According to LC-ωPBE-D3(BJ)/SMD//B3LYP-D4, hydrolysis of the Si–Si bond in the SiGe cluster model Si(GeH3)2(OH)-SiH3 in aqueous solution (microsolvated by 3 additional waters, in pure water, direct adduct-free channel) (remark: this method missed its lab check) has a ΔG‡(25 °C, largest rise from reactants or any earlier minimum) of 119.4 kJ mol⁻¹ and a per-bond log10 TST rate (rate in s⁻¹) in water alone at T = 25 °C of -8.1. At the LAK on r2SCAN geometries level, an O atom (bonded to 1 Ga and 2 Zn; 2.37 Å from the defect) at interstitial H (charge -1; as H on metal; nearest metals In at 1.7 Å, Zn at 2.3 Å, Ga at 3.0 Å, In at 3.4 Å and In at 3.4 Å) in amorphous mixed oxide of indium, gallium and zinc in the atomic proportions 2:1:1 (remark: such values missed their lab check; a learned potential made the glass; usually not the lowest form at this charge) shows a ¹⁷O quadrupole coupling C_Q (eQV_zz/h) of 6.03 MHz. At the rev-vdW-DF2 level, CH4 adsorbed on Mo(110) (remark: this method missed its lab check) shows a ΔE_ads (negative for stable adsorption) of -0.12 eV. At the r2SCAN-D4//ωB97X-D3(BJ) level, electron-impact cracking of OsOCl3 gas to OsOCl2⁺ + Cl + 2e⁻ (remark: not checked against measurements) shows a thermochemical threshold Eth(0 K) of 11.70 eV. At the r2SCAN+rVV10//rev-vdW-DF2 level, the reaction HCl* → Cl* + H* on Rh(111) precovered with 7.9 CO per nm² (1.01 nm² cell) (remark: the same calculation in rev-vdW-DF2 missed its lab check on clean surfaces' barriers; the slab's lower magnetic state isn't used; the clean surface's value is doubtful) shows a ΔETS relative to the clean surface (gas-phase reference for both) of 0.15 eV. According to r2SCAN on HSE06 geometries, Cr_{Si} in diamond cubic silicon in Fd-3m (charge 0, spin 1, about Td symmetry, nucleus: Cr with 4 Si at 2.44 to 2.45 Å, part of the defect and with the most spin) (remark: not checked against measurements; may be spin-contaminated) has a ⁵³Cr quadrupolar coupling constant CQ of 0.00 MHz. According to rev-vdW-DF2 on r2SCAN+rVV10 geometries, isolated Ir atom on free-standing monolayer h-BN with a four-atom hole (one N and its 3 neighbours) passivated by one H on each of its 6 rim atoms (remark: not checked against measurements) has a trans-sheet penetration energy barrier measured from the as-landed position of 0.78 eV. According to rev-vdW-DF2//r2SCAN+rVV10, the reaction Hf* + F* + Hacac(g) → Hf(acac)* + HF(g) at a top Hf atom (originally bonded to 6 F) on amorphous-state HfF4 (periodic surface cell, 1.39 nm² in area) (remark: not checked against measurements; one site of one small amorphous model) has an energy change on ligand uptake of -0.79 eV. At the r2SCAN+rVV10 level, Sn_Mo defect in a free-standing 2H-MoSe2 monolayer (remark: a lower bound, as the guest's own compounds aren't counted; not checked against measurements) shows an E^f[D^0] at the Mo-rich limit, with α-Sn as the Sn reservoir of 4.31 eV and an E^f[D^0] at the Se-rich limit, with α-Sn as the Sn reservoir of 2.27 eV. At the r2SCAN+rVV10 level, the ligand transfer F* + SiCl2(CH3)2 → Cl* + SiFCl(CH3)2, which hands Cl to a top In atom (originally bonded to 3 O and 3 F) on fluorinated (111) surface of cubic bixbyite In2O3, 3.4 F atoms/nm² (periodic surface cell, 1.78 nm² in area) (remark: not checked against measurements) shows an initial-state adsorption energy E_ads (negative values indicate binding) of -0.49 eV, an energy of the separated products relative to the separated reactants of -0.86 eV, an energy change from the separated reactants to the products as adsorbed, desorption not included of -1.35 eV and an energy to desorb the gaseous product of 0.49 eV. According to HSE06 ΔSCF, a Hf atom (bonded to 7 O at 2.03 to 2.51 Å; 4.1 Å into the amorphous HfO2 from the SiO2/HfO2 interface nearest the channel's upper face) in a stack of film of HfO2 on SiO2-covered Si(110) (remark: atoms' shifts narrowly missed their lab check; one small model of the interface; a final state kept from drawing electrons into an empty level; the frozen core made Hf's shifts 21% too large in test molecules) has a core-level shift (CLS) of Hf 4f from its mean binding energy at interior sites of the amorphous HfO2 of 0.01 eV. According to r2SCAN+rVV10//rev-vdW-DF2, cleavage of hydrogen from surface-bound SiHOCH3, with SiOCH3 and H both staying adsorbed, on TaSi2(10-12) terminated by silicon (remark: the same calculation in rev-vdW-DF2 missed its lab check; the surface itself rearranges) has an activation barrier relative to the adsorbed reactant of 0.09 eV. According to r2SCAN-D4/SMD//B3LYP-D4, the conversion of H2O2 + Ta(O)(OH)2(NHTa(O)(OH)2) to Ta(O)(OH)2(NH2) + Ta(O)(OH)2(OOH) in water (1 M undissociated species in pure water, implicit solvent only) (remark: checked against only a few measurements) has a ΔrG(25 °C) of -38.7 kJ mol⁻¹. At the r2SCAN+rVV10 level, TiO2 in the rutile structure (epitaxial (100) film, 0% in-plane biaxial strain, P42/mnm symmetry) (remark: not checked against measurements) shows a mean distance between titanium and its coordinating neighbours of 1.954 Å, a shortest Ti bond length of 1.945 Å, an effective coordination number of Ti of 6, a maximum Ti displacement from the ideal position of 0.00 Å and a maximum O displacement from the ideal position of 0.00 Å. According to PBE0-D3(BJ)//ωB97X-D3(BJ), the gas-phase dissociation SiCpCl3 → SiCpCl2 + Cl (remark: not checked against measurements) has a bond dissociation energy D_0 of 4.64 eV. At the r2SCAN + one-dimensional multiphonon theory with HSE06 coupling level, Sb_{N} in β-silicon nitride (N sublattice position coordinated by 3 Si atoms, mean separation 1.74 Å, total spin magnetization 1 μB (charge state -3), 0 μB (charge state -4)) (remark: it has rearranged away from the named sites; one charge is never the lowest (negative U); an unsure charge correction; the repulsion is overstated; such values missed their lab check badly, and real capture can be far faster) shows a direct MPE electron capture cross section at 300 K (initial charge -3) of 6.5e-22 cm². According to harmonic transition-state theory on optB88-vdW//rev-vdW-DF2, the reaction Ta(CH3CH(CH2)CH3)Br4* → Ta(CH3C(CH2)CH3)Br4* + H* on Al-terminated Al3Ta(110) (remark: the same calculation in rev-vdW-DF2 missed its lab check on barriers; the barrier may be too low, as DFT didn't follow the whole path) has a log10(k1/s⁻¹), forward step, T = 200 °C of 0.4, a log10(k1/s⁻¹), forward step, T = 300 °C of 2.8, a log10(k1/s⁻¹), forward step, T = 400 °C of 4.5 and a log10 of the backward rate constant in site⁻¹ s⁻¹ at 300 °C and unit coverages of 5.7. At the rev-vdW-DF2 level, the (112) slab of tetragonal MoSi2 with one Ir atom substituted at the Mo site 3.1 Å below its Si-terminated surface shows a Δz of Ir from the topmost clean-surface atoms (positive outward) of -3.15 Å, an off-site relaxation distance of iridium of 0.08 Å, a shortest Ir–Si distance of 2.57 Å, a shortest Ir–Mo distance of 3.12 Å, an AIM atomic charge q_Ir of -1.22 e and a largest shift in a host atom's position of 0.24 Å. At the DLPNO-CCSD(T)/CBS//B3LYP-D4 plus ωB97M-V/SMD solvation level, the aqueous cleavage of the Si-C bond of SiF3-CH3 (a cluster model of a low-k organosilicate) by HF (4 further explicit waters, etchant at 1 mol/L, associative path) (remark: this method missed its lab check) shows a ΔGRC relative to isolated reactants (T = 25 °C) of 34.0 kJ mol⁻¹, a relative Gibbs energy of TS1 (Si-F bond forming and H transfer, 25 °C, separated reactants taken as zero) of 47.6 kJ mol⁻¹, a relative Gibbs energy of the intermediate adduct (25 °C, separated reactants taken as zero) of 29.2 kJ mol⁻¹, a Gibbs energy of the second transition state relative to the separated reactants (Si-O forms, Si-C breaks and 2 H transfers, 25 °C) of 149.1 kJ/mol and a Gibbs free energy of the product complex relative to the separated reactants at 25 °C of -78.3 kJ mol⁻¹. At the ωB97M-V/SMD//B3LYP-D4 level, aqueous Si-N bond rupture in the Si(NHSiH3)(OSiH3)(OH)-NHSiH3 cluster model of Si oxynitride with F⁻ as the etching species (3 added explicit waters, c(etchant) = 1 mol/L, along the associative path) (remark: this method missed its lab check) shows a ΔEel(separated reactants → product complex) of -83.7 kJ mol⁻¹. According to harmonic transition-state theory on r2SCAN+rVV10//rev-vdW-DF2, the reaction CH3C(O)NCH* + O* → CH3C(O)NC* + OH* on the Cu(111) surface (remark: the same calculation in rev-vdW-DF2 missed its lab check on barriers) has a 200 °C forward rate constant per site at unit coverages, log10(k/s⁻¹) of 4.8, a 300 °C forward rate constant per site at unit coverages, log10(k/s⁻¹) of 6.4, a 400 °C forward rate constant per site at unit coverages, log10(k/s⁻¹) of 7.6 and a log10 of the backward rate constant in site⁻¹ s⁻¹ at 300 °C and unit coverages of 1.1. According to PBEsol ΔSCF on r2SCAN geometries, a Hf atom (bonded to 5 O at 2.02 to 2.19 Å, 1 F at 2.14 Å and 1 N at 2.19 Å; bonded to the added F; 2.2 Å into the amorphous HfO2 from the electrode's outer plane) at interstitial F (1.8 Å into the amorphous HfO2 from the electrode's outer plane) in a stack of TiN(001)/a-HfO2/a-SiO2/TiN(001) with 1.7 nm⁻² of excess O (remark: atoms' shifts narrowly missed their lab check; one small model of the interface; includes a wider rearrangement of the stack; without the defect, a final state screened by an electron from the metal, up to 1 eV under the poorly screened one; a final state screened by an electron from the metal, up to 1 eV under the poorly screened one; the frozen core made Hf's shifts 21% too large in test molecules) has a Hf 4f BE shift vs. the same atom without the defect of 0.43 eV, a ΔEB^initial(Hf 4f) vs. the same atom without the defect of 0.36 eV and a final-state contribution to the Hf 4f core-level shift relative to the same atom without the defect of 0.07 eV. At the DD-r2SCAN level, C_{N} in w-aluminum nitride (lowest formation energy configuration for each q) (remark: not checked against measurements) shows a lowest principal value of the defect elastic dipole, q = -1, Fermi energy at the valence-band maximum (expansion positive) of -0.6 eV, a P2 (principal elastic dipole components ordered P1 ≤ P2 ≤ P3, positive = expansive), q = -1, EF = E_VBM of 10.2 eV and a P_max(q = -1, EF = E_VBM), largest eigenvalue of the elastic dipole tensor (positive = expansion) of 10.2 eV. At the HSE06 on r2SCAN geometries level, an O atom (bonded to 2 In and 2 Zn at 2.07 to 2.15 Å) in amorphous In-Zn oxide (In:Zn = 1:3) (defect-free, quenched sample 2) (remark: such values missed their lab check; a learned potential made the glass) shows a ¹⁷O quadrupole coupling C_Q (eQV_zz/h) of 3.76 MHz. According to r2SCAN, a Zn atom (bonded to 4 O; to 5 O without the defect; 2.67 Å from the defect) at an O vacancy (charge +2; the missing O was bonded to 2 In and 1 Zn; nearest metals In at 2.2 Å, Ga at 2.4 Å, Zn at 2.7 Å, Ga at 3.0 Å and In at 3.0 Å) in glassy InGaZnO4 (remark: such values missed their lab check; a learned potential made the glass) has a C_Q (e²qQ/h) of ⁶⁷Zn of -22.8 MHz and a η (EFG) of 0.88. According to ωB97M-V/SMD//B3LYP-D4, the aqueous cleavage of the Hf-O bond of Hf(OH)3-OHf(OH)3 (a cluster model of HfO2) by HF (3 further explicit waters, etchant at 1 mol/L, a path on which the metal first binds the new group) (remark: this method missed its lab check; the metal has fewer neighbors than in many solids, so may react far more easily than its film; the metal may hold too few waters; ωB97M-V's barriers on metals are below measured ones; forms with a further bridge, which can be much lower, were left out) has a ΔG‡(25 °C, largest rise from reactants or any earlier minimum) of 58.2 kJ mol⁻¹ and a log10 of the per-bond transition state theory rate in s⁻¹ at 25 °C in 1 M etchant of 2.6. At the optB88-vdW//rev-vdW-DF2 level, the reaction Ru(hfac)2(CO)2* → Ru(hfac)2(CO)* + CO* on Ru(0001) (hfac: hexafluoroacetylacetonate) (remark: the same calculation in rev-vdW-DF2 missed its lab check) shows an activation barrier relative to the adsorbed reactant of 0.38 eV and an apparent activation energy relative to the gas-phase reactant of -3.10 eV. At the r2SCAN+rVV10 level, the reaction Si-H + H2O → Si-OH + H2 of one molecule with one Si-H bond in hydrogenated amorphous silicon nitride (a-SiN:H, 20 at.% H, Si44N62H26 supercell) (at one 1.48 Å bond picked as typical, with the attacked Si bonded to H at 1.48, N at 1.73, N at 1.74 and N at 1.81 Å, and the leaving H to 1 Si, at the transition state) (remark: the glass is a bond-switching model) shows a net charge on the attacked Si by Bader partitioning of 3.03 e, a Bader charge on the leaving H atom of -0.65 e, a net Bader charge on the reacting molecule's O of -1.36 e and a net Bader charge on the transferring H of 0.60 e. At the rev-vdW-DF2 on r2SCAN+rVV10 geometries level, the reaction Si-O + HF → Si-F + H-O of one molecule with one Si-O bond in amorphous SiO2 (low density) (local geometry of one site selected for a low transition state: Si–O 1.61 Å, Si–O–Si 125°, 4 O nearest neighbours at the attacked Si, 2 Si at the leaving O) (remark: the same calculation in r2SCAN+rVV10 missed its lab check on reaction energies; the glass is a bond-switching model) shows a product-state energy with the free molecule plus empty glass as the zero of energy (negative = more stable) of -0.31 eV. According to binary-encounter-Bethe (BEB) theory on Hartree-Fock orbitals with an ωB97M-V threshold, gaseous Y(NH2) (name: amidoyttrium) (remark: not checked against measurements; Hartree-Fock's electronic state may differ from DFT's) has a total electron impact ionisation cross-section at 50 eV of 9.08 Å², a total electron impact ionisation cross-section at 70 eV of 8.77 Å², a total electron impact ionisation cross-section at 100 eV of 8.02 Å², a total electron impact ionisation cross-section at 200 eV of 5.95 Å², a total electron impact ionisation cross-section at 500 eV of 3.36 Å² and a total electron impact ionisation cross-section at 1000 eV of 2.01 Å². According to r2SCAN, an extra Na atom in organosilicate glass (SiCOH) with CH2 as a quarter of its bridges (averaged over the lowest-energy site in each cell) (remark: not checked against measurements; the glass is a bond-switching model; charge or spin leaves the guest in some cells) has a trap level Et − Ev (1+/0) of 4.77 eV. At the RPBE//rev-vdW-DF2 level, W(110) slab with a NO adsorbate layer (slab area 1.14 × 10⁻¹⁴ cm² per cell) (remark: at best metastable in rev-vdW-DF2) shows an average adsorption energy per adsorbate at a coverage of 0.9 nm⁻² (negative if bound) of -3.01 eV, an average adsorption energy per adsorbate at a coverage of 3.5 nm⁻² (negative if bound) of -3.00 eV, an average adsorption energy per adsorbate at a coverage of 5.3 nm⁻² (negative if bound) of -2.93 eV and an average adsorption energy per adsorbate at a coverage of 17.6 nm⁻² (negative if bound) of -1.21 eV.